Simulation summary

* 2H-WS2 [P63/mmc], C on W's site: r2SCAN+rVV10 with HSE06 band edges no-phonon line energy for electron trapping by the defect in charge state 0 0.90 eV, reorganisation energy λ for electron capture by a centre of charge 0 0.05 eV, photoluminescence linewidth at room temperature for recombination of a conduction-band electron with the defect in charge state 0 0.12 eV
* rhombohedral MoS₂, interstitial Si: r2SCAN+rVV10 with HSE06 band edges (remark: a lower state may be missing) zero-phonon line for hole capture in charge state 0 1.04 eV, relaxation energy for hole capture in charge state 0 0.46 eV, mean phonon energy Eph for capture of a hole by the 0 charge state 18 meV, lower-bound Huang-Rhys factor for capture of a hole by the defect with charge 0 25.1, classical barrier for nonradiative hole capture in charge state 0 0.18 eV, emission FWHM at room temperature for hole capture in charge state 0 0.37 eV
* rutile MgF₂ [P4₂/mnm, #136], N incorporated on the F sublattice: r2SCAN with HSE06 band edges zero-phonon line for hole capture in charge state -1 6.19 eV, relaxation energy for hole capture in charge state -1 1.67 eV, mean phonon energy Eph for capture of a hole by the -1 charge state 61 meV, lower-bound Huang-Rhys factor for capture of a hole by the defect with charge -1 27.4, classical barrier for nonradiative hole capture in charge state -1 3.06 eV, emission FWHM at room temperature for hole capture in charge state -1 0.83 eV
* monoclinic GaAl₇N₈ [Cm, #8], Ta incorporated on the Ga sublattice, alloy with an ordered atomic arrangement: DFT-HSE06 zero-phonon line for hole capture in charge state +1 3.29 eV, relaxation energy for hole capture in charge state +1 0.79 eV, mean phonon energy Eph for capture of a hole by the +1 charge state 87 meV, lower-bound Huang-Rhys factor for capture of a hole by the defect with charge +1 9.1, classical barrier for nonradiative hole capture in charge state +1 1.98 eV, peak photon energy emitted if hole capture by the +1 charge state is radiative 2.50 eV
* 2H-AlN, Na incorporated on the Al sublattice: r2SCAN with HSE06 band edges + a polaron self-interaction correction no-phonon line energy for electron trapping by the defect in charge state -1 3.34 eV, reorganisation energy λ for electron capture by a centre of charge -1 0.70 eV, mean energy of the phonons coupled to electron capture by a center of charge -1 80 meV, lower limit of the Huang-Rhys parameter for electron capture at q = -1 8.8, classical barrier for nonradiative electron capture in the -1 charge state 2.46 eV, photoluminescence linewidth at room temperature for recombination of a conduction-band electron with the defect in charge state -1 0.58 eV
* A-type La₂O₃, Re incorporated on the La sublattice: r2SCAN with HSE06 band edges zero-phonon line for hole capture in charge state 0 2.86 eV, relaxation energy for hole capture in charge state 0 1.03 eV, mean phonon energy Eph for capture of a hole by the 0 charge state 71 meV, lower-bound Huang-Rhys factor for capture of a hole by the defect with charge 0 14.5, classical barrier for nonradiative hole capture in charge state 0 0.81 eV, emission FWHM at room temperature for hole capture in charge state 0 0.68 eV
* β-Si₃N₄ [P6₃/m, #176], interstitial Ta: DD-RSH-CAM (remark: a lower state may be missing; this method missed its lab check on levels) zero-phonon line for hole capture in charge state +1 3.89 eV, relaxation energy for hole capture in charge state +1 0.62 eV, mean phonon energy Eph for capture of a hole by the +1 charge state 90 meV, lower-bound Huang-Rhys factor for capture of a hole by the defect with charge +1 7.0, classical barrier for nonradiative hole capture in charge state +1 4.26 eV, peak photon energy emitted if hole capture by the +1 charge state is radiative 3.26 eV
* monoclinic HfO₂ [P2₁/c, #14], interstitial C: DFT-HSE06 (remark: a lower state may be missing; a charge may not be stable; this method missed its lab check on levels) zero-phonon line for hole capture in charge state +1 3.56 eV, relaxation energy for hole capture in charge state +1 1.73 eV, mean phonon energy Eph for capture of a hole by the +1 charge state 84 meV, lower-bound Huang-Rhys factor for capture of a hole by the defect with charge +1 20.6, classical barrier for nonradiative hole capture in charge state +1 0.48 eV, peak photon energy emitted if hole capture by the +1 charge state is radiative 1.83 eV
* monoclinic HfZrO₄ [P2₁, #4], In incorporated on the Hf sublattice, alloy with an ordered atomic arrangement: r2SCAN with HSE06 band edges + a polaron self-interaction correction (remark: a charge may not be stable; this method missed its lab check on levels) no-phonon line energy for electron trapping by the defect in charge state 0 4.87 eV, reorganisation energy λ for electron capture by a centre of charge 0 1.14 eV, mean energy of the phonons coupled to electron capture by a center of charge 0 52 meV, lower limit of the Huang-Rhys parameter for electron capture at q = 0 21.9, classical barrier for nonradiative electron capture in the 0 charge state 3.08 eV, photoluminescence linewidth at room temperature for recombination of a conduction-band electron with the defect in charge state 0 0.65 eV
* B-Ta2O5 [C2/c], interstitial As: r2SCAN with HSE06 band edges (remark: a lower state may be missing) zero-phonon line for hole capture in charge state -1 3.47 eV, relaxation energy for hole capture in charge state -1 0.80 eV, mean phonon energy Eph for capture of a hole by the -1 charge state 61 meV, lower-bound Huang-Rhys factor for capture of a hole by the defect with charge -1 13.0, classical barrier for nonradiative hole capture in charge state -1 2.25 eV, emission FWHM at room temperature for hole capture in charge state -1 0.57 eV
* rock salt MgO, Ge incorporated on the Mg sublattice: r2SCAN with HSE06 band edges zero-phonon line for hole capture in charge state 0 3.69 eV, relaxation energy for hole capture in charge state 0 1.36 eV, mean phonon energy Eph for capture of a hole by the 0 charge state 70 meV, lower-bound Huang-Rhys factor for capture of a hole by the defect with charge 0 19.6, classical barrier for nonradiative hole capture in charge state 0 0.99 eV, emission FWHM at room temperature for hole capture in charge state 0 0.78 eV
* monoclinic YAl₃N₄ [Cm, #8], Ga incorporated on the Y sublattice, alloy with an ordered atomic arrangement: r2SCAN with HSE06 band edges + a polaron self-interaction correction (remark: a charge may not be stable) no-phonon line energy for electron trapping by the defect in charge state +1 3.21 eV, reorganisation energy λ for electron capture by a centre of charge +1 0.73 eV, mean energy of the phonons coupled to electron capture by a center of charge +1 66 meV, lower limit of the Huang-Rhys parameter for electron capture at q = +1 11.1, classical barrier for nonradiative electron capture in the +1 charge state 2.10 eV, photoluminescence linewidth at room temperature for recombination of a conduction-band electron with the defect in charge state +1 0.56 eV
* sinoite (Si₂ON₂), Mg incorporated on the Si sublattice: r2SCAN with HSE06 band edges + a polaron self-interaction correction (remark: an unsure finite-size correction; a charge may not be stable) no-phonon line energy for electron trapping by the defect in charge state -1 4.11 eV, reorganisation energy λ for electron capture by a centre of charge -1 1.03 eV, mean energy of the phonons coupled to electron capture by a center of charge -1 96 meV, lower limit of the Huang-Rhys parameter for electron capture at q = -1 10.8, classical barrier for nonradiative electron capture in the -1 charge state 2.29 eV, photoluminescence linewidth at room temperature for recombination of a conduction-band electron with the defect in charge state -1 0.76 eV
* monoclinic ScAl₇N₈ [Cm, #8], Ti incorporated on the Al sublattice, chemically ordered alloy, 2a site, 4 N neighbors, mean bond length 1.91 Å: DD-RSH-CAM (remark: this method missed its lab check on levels) zero-phonon line for hole capture in charge state 0 3.78 eV, relaxation energy for hole capture in charge state 0 0.94 eV, mean phonon energy Eph for capture of a hole by the 0 charge state 83 meV, lower-bound Huang-Rhys factor for capture of a hole by the defect with charge 0 11.4, classical barrier for nonradiative hole capture in charge state 0 2.13 eV, peak photon energy emitted if hole capture by the 0 charge state is radiative 2.83 eV
* monoclinic InAl₇N₈ [Cm, #8], Fe incorporated on the Al sublattice, chemically ordered alloy, 2a site, 4 N neighbors, mean bond length 1.91 Å: DD-RSH-CAM (remark: this method missed its lab check on levels) zero-phonon line for hole capture in charge state -1 3.74 eV, relaxation energy for hole capture in charge state -1 0.79 eV, mean phonon energy Eph for capture of a hole by the -1 charge state 81 meV, lower-bound Huang-Rhys factor for capture of a hole by the defect with charge -1 9.8, classical barrier for nonradiative hole capture in charge state -1 2.76 eV, peak photon energy emitted if hole capture by the -1 charge state is radiative 2.95 eV
* rhombohedral Pb₂ZrTiO₆ [R3m, #160], Nb incorporated on the Zr sublattice: DFT-HSE06 (remark: a charge may not be stable; this method missed its lab check on levels) zero-phonon line for hole capture in charge state 0 3.23 eV, relaxation energy for hole capture in charge state 0 0.87 eV, mean phonon energy Eph for capture of a hole by the 0 charge state 78 meV, lower-bound Huang-Rhys factor for capture of a hole by the defect with charge 0 11.0, classical barrier for nonradiative hole capture in charge state 0 1.62 eV, peak photon energy emitted if hole capture by the 0 charge state is radiative 2.37 eV
* β-Ga₂O₃ [C2/m, #12], Zn incorporated on the Ga sublattice, 4i site, CN = 4 (O), mean d = 1.85 Å: r2SCAN with HSE06 band edges + a polaron self-interaction correction (remark: this method missed its lab check on levels) no-phonon line energy for electron trapping by the defect in charge state 0 2.72 eV, reorganisation energy λ for electron capture by a centre of charge 0 1.08 eV, mean energy of the phonons coupled to electron capture by a center of charge 0 54 meV, lower limit of the Huang-Rhys parameter for electron capture at q = 0 20.0, classical barrier for nonradiative electron capture in the 0 charge state 0.63 eV, photoluminescence linewidth at room temperature for recombination of a conduction-band electron with the defect in charge state 0 0.64 eV
* alpha-CaF₂, As incorporated on the F sublattice: DFT-HSE06 (remark: a charge may not be stable) zero-phonon line for hole capture in charge state +1 5.23 eV, relaxation energy for hole capture in charge state +1 2.78 eV, mean phonon energy Eph for capture of a hole by the +1 charge state 37 meV, classical barrier for nonradiative hole capture in charge state +1 0.54 eV, peak photon energy emitted if hole capture by the +1 charge state is radiative 2.44 eV, emission FWHM at room temperature for hole capture in charge state +1 0.96 eV
* tetragonal GeSi₃ [P4̄m2, #115], Ir incorporated on the Si sublattice, at the 1c lattice site of an ordered alloy, surrounded by 4 silicon atoms averaging 2.36 Å from the site: DD-RSH-CAM (remark: a charge may not be stable; this method missed its lab check on levels) zero-phonon line for hole capture in charge state 0 0.46 eV
* zinc blende BP [F4̄3m, #216], interstitial W: DFT-HSE06 (remark: a lower state may be missing; this method missed its lab check on levels) no-phonon line energy for electron trapping by the defect in charge state +1 1.21 eV
* 1T-HfS₂ [P3̄m1, #164], interstitial C: DD-RSH-CAM (remark: a lower state may be missing; a charge may not be stable; this method missed its lab check on levels) zero-phonon line for hole capture in charge state -1 1.05 eV, relaxation energy for hole capture in charge state -1 0.70 eV, mean phonon energy Eph for capture of a hole by the -1 charge state 52 meV, classical barrier for nonradiative hole capture in charge state -1 0.05 eV
* cubic AlAs, interstitial Ni: DD-RSH-CAM (remark: a lower state may be missing; this method missed its lab check on levels) no-phonon line energy for electron trapping by the defect in charge state +2 1.61 eV, reorganisation energy λ for electron capture by a centre of charge +2 0.24 eV, peak photon energy emitted if electron capture by the +2 charge state is radiative 1.36 eV, photoluminescence linewidth at room temperature for recombination of a conduction-band electron with the defect in charge state +2 0.29 eV
* 3C-GaP, Ta incorporated on the Ga sublattice: DD-RSH-CAM no-phonon line energy for electron trapping by the defect in charge state +1 1.45 eV, reorganisation energy λ for electron capture by a centre of charge +1 0.14 eV, mean energy of the phonons coupled to electron capture by a center of charge +1 32 meV, lower limit of the Huang-Rhys parameter for electron capture at q = +1 4.3, classical barrier for nonradiative electron capture in the +1 charge state 3.10 eV, peak photon energy emitted if electron capture by the +1 charge state is radiative 1.31 eV
* 2H-MoTe₂ [P6₃/mmc, #194], Ge incorporated on the Te sublattice: DD-RSH-CAM (remark: a lower state may be missing) zero-phonon line for hole capture in charge state -1 0.89 eV, relaxation energy for hole capture in charge state -1 0.37 eV, mean phonon energy Eph for capture of a hole by the -1 charge state 14 meV, lower-bound Huang-Rhys factor for capture of a hole by the defect with charge -1 27.1, classical barrier for nonradiative hole capture in charge state -1 0.19 eV, peak photon energy emitted if hole capture by the -1 charge state is radiative 0.53 eV